Formula  Case  Functional  Nuclear quadrupole coupling constant (NQCC) of gallium-69 [MHz]  net unpaired spin inside the atomic Voronoi polyhedron [electrons]
wurtzite gallium(III) nitride  Ir_Ga, charge 0, spin 1, about Cs symmetry, nucleus: Ga with 4 N at 1.93 to 1.96 Å, 3.2 Å from the atom with the most spin  DD-PBE0 on HSE06 geometries  3.69  0.003